First-principles data

1. CdCo2Mn3O8 (space group C2/m, monoclinic): r²SCAN formation energy -1.67 eV per atom
2. ScMn2B2 (space group I4/mmm, tetragonal), spin-restricted: r²SCAN formation energy -0.33 eV per atom
3. Rb2PtO2 (space group Immm, orthorhombic): r²SCAN formation energy -1.15 eV per atom
4. Li4BrF3 (space group P-62c): r²SCAN formation energy -2.74 eV per atom
5. RhAs (space group P2_13, cubic): GGA-PBE formation energy -0.35 eV per atom
6. Li5AgS3 (space group Imm2, orthorhombic): r²SCAN+rVV10 formation energy -1.26 eV per atom
7. RhPtGe (space group P-62m, hexagonal): r²SCAN formation energy -0.39 eV per atom
8. KNiCoF6 (space group P4/nmm, tetragonal): r²SCAN+U formation energy -2.41 eV per atom